{"formula": "bare W(110)", "case": "reaction Hf(NMe2)4 → C8H23HfN4* + H* (by C-H scission; Hf(NMe2)4 = tetrakis(dimethylamido)hafnium) at a full inhibitor layer of 1,2-ethanedithiol (bound by ethanedithiol → C2H4* + 2 S* + H2; 2.0 per nm²), less one molecule per cell,, 1.48 nm² cell", "xc": "r2SCAN+rVV10", "reacting C-H distance at the transition state [Å]": 1.54, "reacting H-W distance at the transition state [Å]": 2.00, "reacting C-W distance at the transition state [Å]": 3.42}
{"formula": "clean (0001) facet of Ru", "case": "reaction Hf(NMe2)4 → C8H23HfN4* + H* (by C-H scission; Hf(NMe2)4 = tetrakis(dimethylamido)hafnium) at a full inhibitor layer of benzotriazole (bound by benzotriazole → C6H5N3*; 1.9 per nm²), surface cell area 1.57 nm²", "xc": "r2SCAN+rVV10", "reacting C-H distance at the transition state [Å]": 1.58, "reacting H-Ru distance at the transition state [Å]": 1.71, "reacting C-Ru distance at the transition state [Å]": 2.44}